First-principles data

(111)-oriented CoSi2 with a bare surface ending in the atomic planes Si, Co, Si, surface Co atom (bonded to 7 Si, and to Al of the adsorbate; 0.6 Å below the adsorbate-free surface's top heavy atom) beside intact adsorbed AlMeCl2, coverage 0.91 per nm²; r²SCAN+rVV10 (remark: at best metastable, as a reacted form is lower); shortest bond length Co-Si 2.25 Å; longest bond length Co-Si 2.36 Å; bond length Co-Al (to the adsorbate) 2.40 Å